Computed values

According to r²SCAN+D3(BJ)+SOC, Ba2Pt3AgSn4 in P-4m2 has a density of states within about 0.2 eV of the Fermi energy of 0.457 states/eV per atom.